Compound	Case	Method	Remark	O K-edge XAS peak cross-section (1st of 4 peaks) [Mb]	O K-edge absorption cross section at the 2nd of 4 peaks [Mb]	O K-edge NEXAFS cross section at the 3rd of 4 maxima [Mb]	O K-edge XAS intensity at the top of peak 4 of 4 (as a cross section) [Mb]
low-density amorphous InGaZnO4 (5.24 g/cm³)	O atom (neighbours Ga at 1.80 Å (which has 4 O), Zn at 1.92 Å (4 O), Zn at 1.92 Å (4 O)), quenched structure 8, no defects, broadening of 1 eV, energy axis shifted so the ZnO peak matches experiment	r²SCAN with a full core hole	not checked against measurements; a learned potential made the glass	0.79	0.97	0.75	0.54